Computed values

compound & system & theory & remark & log10 of the net rate per site in s⁻¹, ignoring competing reactions (150 °C) & log10 of the net rate per site in s⁻¹, ignoring competing reactions (250 °C) & log10 of the net rate per site in s⁻¹, ignoring competing reactions (350 °C) & log10 of the net rate per site in s⁻¹, ignoring competing reactions (450 °C) \\
\hline
methylated amorphous SiO2 (a model of SiOCH), with 2.8 Si-CH3 and 1.4 OH per nm² & reaction BuNH2 → C4H10N* + H* (by N-H scission, opening one of the surface's Si-O bonds; BuNH2 = butylamine), 1.45 nm² cell, gas at 10 Pa & transition-state theory on ωB97M-V//r2SCAN+rVV10 & r2SCAN+rVV10 missed its lab check on sticking probabilities; a lower path may exist; one patch of a glass that a learned potential made; the product can fall back, so it assumes a further step that takes 1 s; the slab may have a lower form; with estimated vibrations & -9.4 & -10.0 & -10.7 & -11.2 \\